DFT results

hydroxylated (101) face of α-cristobalite SiO<sub>2</sub> with 4.9 OH nm⁻² present as single silanols, band of the torsion of OH bonded to Si (one mode per cell) at the reacting site before the step O-HfCl3* + iPrOH → O-HfCl2(OiPr)* + HCl (earlier: HfCl4 binds at O-H and loses Cl as HCl), 1.6 nm² per periodic cell
functional: r2SCAN+rVV10
remark: not checked against measurements
infrared intensity (per cell, field normal to the surface): 3.4 km/mol